{"formula": "single bismuth adatom supported on monolayer PtSe2 in the 1T phase", "xc": "transition-state theory on PBEsol with r2SCAN+rVV10's prefactor", "remark": "the same calculation in r2SCAN+rVV10 missed its lab check on barriers; a closer site of lower spin may have been missed; assumes that the spin changes freely along the path", "rate per path of hopping in the easiest direction (25 °C) [s⁻¹]": 1.2e+10, "rate per path of hopping in the easiest direction (100 °C) [s⁻¹]": 3.6e+10, "rate per path of hopping in the easiest direction (250 °C) [s⁻¹]": 1.3e+11}
{"formula": "aqueous cleavage of the Si-O bond of Si(OH)2-O in the ring Si(OH)2O(SiH2O)4 (a cluster model of SiO2) by HF with HCl", "case": "with 3 extra water molecules treated explicitly, 1 mol L⁻¹ preassembled etchant, via an associative pathway", "xc": "PBE0-D3(BJ)/SMD//B3LYP-D4", "remark": "this method missed its lab check; in ωB97M-V/SMD it lies below a neighboring minimum, so is no barrier from that side", "Gibbs energy of the second transition state relative to the separated reactants (H transfer, 25 °C) [kJ/mol]": 41.6}
{"formula": "3C-GaP", "case": "O-Te pair (O(P)–Te(P)), charge +1, spin 1/2, about C1 symmetry, nucleus: P with 4 Ga at 2.34 to 2.36 Å, 2.36 Å from the atom with the most spin", "xc": "r2SCAN on HSE06 geometries", "remark": "this charge is never the stable one", "net spin on the atom (in its Voronoi cell) [electrons]": 0.052}
{"formula": "reaction (MeCp)* → cyclo[C(CH2)CHCHCHCH]* + H* on Si-terminated ZrSi2(021) (axes c < a < b)", "xc": "r2SCAN+rVV10//rev-vdW-DF2", "remark": "not checked against measurements", "reaction energy (each species adsorbed separately) [eV]": -0.56}